First-principles data

DFT-HSE06 predicts that the C-In pair (C_O–In_Hf) in monoclinic HfO2 has a metastable (−1/−2) thermodynamic transition level above the valence band edge of 3.15 eV, a metastable (−1/−2) thermodynamic transition level below the conduction band edge of 2.53 eV, a metastable (−2/−3) thermodynamic transition level above the valence band edge of 3.25 eV and a metastable (−2/−3) thermodynamic transition level below the conduction band edge of 2.43 eV. DFT-HSE06 gives the Al-Ge pair (Al_Zr–Ge_Zr) in baddeleyite (ZrO2) a metastable (−1/−2) thermodynamic transition level above the valence band edge of 4.13 eV, a metastable (−1/−2) thermodynamic transition level below the conduction band edge of 1.08 eV, a metastable (−2/−3) thermodynamic transition level above the valence band edge of 3.54 eV and a metastable (−2/−3) thermodynamic transition level below the conduction band edge of 1.67 eV.